Computed values

According to PET-OMat-S (machine-learned potential), KFeAgF6 (potassium iron silver fluoride) (No. 5) has a lowest optical phonon at the zone centre (negative if imaginary) of 62.08 cm⁻¹.
According to MACE-MPA-0 (machine-learned potential), PtNi2Cu5 (I4/mmm) has a lowest optical phonon at the zone centre (negative if imaginary) of 100.4 cm⁻¹.
At the MACE-MPA-0 (machine-learned potential) level, intermetallic RuCuAl3 (No. 107) shows a lowest optical phonon at the zone centre (negative if imaginary) of 122.1 cm⁻¹.
At the DFT-PBEsol level, Ti2PtNi2 (P4/mbm) shows a lowest optical phonon at the zone centre (negative if imaginary) of 74.77 cm⁻¹.
According to DFT-PBEsol, AlNbO4 (aluminum niobate) (No. 15) has a lowest optical phonon at the zone centre (negative if imaginary) of 164.1 cm⁻¹.
At the DFT-PBEsol level, intermetallic Sr2Zn3 (No. 64) shows a lowest optical phonon at the zone centre (negative if imaginary) of 27.50 cm⁻¹.
At the SevenNet-0 (machine-learned potential) level, KPtF6 (potassium hexafluoroplatinate(V)) (No. 148) shows a lowest optical phonon at the zone centre (negative if imaginary) of 66.56 cm⁻¹.
At the DFT-PBEsol level, Rh2Au3Zn4 (P-3m1) shows a lowest optical phonon at the zone centre (negative if imaginary) of 55.98 cm⁻¹.
According to MEAM (force field), intermetallic TiV2 (No. 139) (remark: doubtful: it relaxed to a cell whose proportions differ from the given one's by over 8%) has a lowest optical phonon at the zone centre (negative if imaginary) of 241.9 cm⁻¹.
According to DFT-PBEsol, intermetallic Ir2Ni5Ga (No. 69) has a lowest optical phonon at the zone centre (negative if imaginary) of 112.4 cm⁻¹.
According to DFT-PBEsol, NaRuPb2O6 (sodium ruthenium lead oxide) (No. 14) (remark: doubtful) has a lowest optical phonon at the zone centre (negative if imaginary) of 46.33 cm⁻¹.
At the DFT-PBEsol level, Ba3Ga2Ge2 (barium gallium germanide) (No. 71) shows a lowest optical phonon at the zone centre (negative if imaginary) of 49.60 cm⁻¹.
According to PET-OMAD-S (machine-learned potential), ordered ScTe0.5S0.5 (No. 160) has a lowest optical phonon at the zone centre (negative if imaginary) of 147.1 cm⁻¹.
At the PET-MAD-S 1.6 (machine-learned potential) level, Ti2IrRh (Cmcm) shows a lowest optical phonon at the zone centre (negative if imaginary) of 69.41 cm⁻¹.
At the PET-OMat-S (machine-learned potential) level, intermetallic LaPt2Zn4 (No. 136) shows a lowest optical phonon at the zone centre (negative if imaginary) of 46.98 cm⁻¹.
According to MACE-MPA-0 (machine-learned potential), intermetallic LaPdCuSn2 (No. 129) has a lowest optical phonon at the zone centre (negative if imaginary) of -30.01 cm⁻¹.
At the DFT (r2SCAN) level, Mn4AlSnC2 (manganese aluminum tin carbide) (No. 187) (remark: not the ground state; doubtful) shows a lowest optical phonon at the zone centre (negative if imaginary) of 68.42 cm⁻¹.
According to MACE-MPA-0 (machine-learned potential), MgCdZn2O4 (I-4m2) has a lowest optical phonon at the zone centre (negative if imaginary) of 99.34 cm⁻¹.
At the PET-OMat-S (machine-learned potential) level, intermetallic Mg3VRh4 (No. 166) shows a lowest optical phonon at the zone centre (negative if imaginary) of 115.5 cm⁻¹.
According to PET-OMat-S (machine-learned potential), Sr2Ni4GeSi (No. 164) has a lowest optical phonon at the zone centre (negative if imaginary) of 42.14 cm⁻¹.
At the PET-OMat-S (machine-learned potential) level, intermetallic WIr5Al4 (No. 123) shows a lowest optical phonon at the zone centre (negative if imaginary) of 58.00 cm⁻¹.
According to PET-OMAD-S (machine-learned potential), ZrIn2Ga (I4/mmm) has a lowest optical phonon at the zone centre (negative if imaginary) of 86.47 cm⁻¹.
At the PET-OMAD-S (machine-learned potential) level, HfW2RuO8 (hafnium tungsten ruthenium oxide) (No. 35) shows a lowest optical phonon at the zone centre (negative if imaginary) of 116.8 cm⁻¹.
At the PET-OMat-S (machine-learned potential) level, LaIrGa3 (I4mm) shows a lowest optical phonon at the zone centre (negative if imaginary) of 51.84 cm⁻¹.
According to PET-OMat-S (machine-learned potential), ZrInSeS (No. 160) has a lowest optical phonon at the zone centre (negative if imaginary) of 14.43 cm⁻¹.
According to PET-MAD-S 1.6 (machine-learned potential), Zr3NbCu2 (P4/mmm) has a lowest optical phonon at the zone centre (negative if imaginary) of 80.28 cm⁻¹.
According to DFT-PBEsol, intermetallic Cu5GaAl2 (No. 139) has a lowest optical phonon at the zone centre (negative if imaginary) of 34.17 cm⁻¹.
According to rVV10, MgS2C2O6F6 (No. 148) has a lowest optical phonon at the zone centre (negative if imaginary) of 50.51 cm⁻¹.
At the DFT-PBEsol level, Fr2Na3I5 (francium sodium iodide) (No. 12) shows a lowest optical phonon at the zone centre (negative if imaginary) of 28.35 cm⁻¹.
According to DFT-PBEsol, Sn6S2SeTe3 (C2/m) has a lowest optical phonon at the zone centre (negative if imaginary) of 10.75 cm⁻¹.
At the PET-OMat-S (machine-learned potential) level, intermetallic NbAu2Ag (No. 123) shows a lowest optical phonon at the zone centre (negative if imaginary) of 71.76 cm⁻¹.
At the DFT-PBEsol level, Hf3NbAl2C2 (hafnium niobium aluminum carbide) (No. 156) shows a lowest optical phonon at the zone centre (negative if imaginary) of 59.40 cm⁻¹.